[DFT-PBE] wurtzite SiGe: energy relative to the P21 phase = 19.76 meV atom⁻¹
[PET-MAD-S 1.6 (machine-learned potential)] KNbCl6 (F-43m) (remark: doubtful: it includes the strain energy of another functional's geometry): energy relative to the P21 phase = 6.69 meV atom⁻¹
[DFT-PBE] HfZrO4 (Cmmm) (remark: doubtful: it includes the strain energy of another functional's geometry): energy relative to the P21 phase = 32.80 meV atom⁻¹